Simulation summary

* PdGa4Al intermetallic (I4/mcm): r2SCAN L* (CIELAB colour) 87, color coordinate a* 0.00, yellowness (b*) -2, chroma C* 2
* Ta4WRh intermetallic (P4/mmm): r2SCAN L* (CIELAB colour) 82, color coordinate a* 1, yellowness (b*) 6, chroma C* 6
* HfFePt2 intermetallic (P4/mmm): r2SCAN L* (CIELAB colour) 79, color coordinate a* 1, yellowness (b*) 0.00, chroma C* 1
* PdPt12Sn3 intermetallic (P4/mmm): r2SCAN L* (CIELAB colour) 82, color coordinate a* -1, yellowness (b*) 1, chroma C* 1